Simulation summary

We ran hybrid DFT (HSE06) on tetragonal Ir₄MnGd₂As₃ (P4̄m2) and found that its density of states within about 0.2 eV of the Fermi level is 0.271 states/eV per atom, its spin polarisation near the Fermi level is -13.05 % and its largest spin moment on one atom is 6.916 μB.

We ran DFT (r2SCAN) on orthorhombic Bi₂Zr₃Sb (Cmcm) ([010] axis strained uniaxially by -4.5%) and found that its lattice constant a is 3.929 Å, its lattice constant b is 10.24 Å, its lattice constant c is 14.45 Å, its density is 9.299 g/cm³, its mean distance to the nearest neighbour is 2.924 Å and its shortest distance from Bi to its first shell of neighbours is 2.899 Å.

When trigonal Zr₄SSe₆Te (P3m1) is calculated with HSE06+D3(BJ), the volume is 23.9 Å³ per atom.

When beta-BeO (+1% (001) biaxial strain) is calculated with DFT (PBEsol), the strain normal to the (001) plane is -0.476 %.